RhPd₂Te₂ (space group #72), nonmagnetic calculation
functional: r2SCAN
average volume per atom: 19.5 A^3/atom

LiGaH4 (space group Imma)
functional: r2SCAN
average volume per atom: 10.3 A^3/atom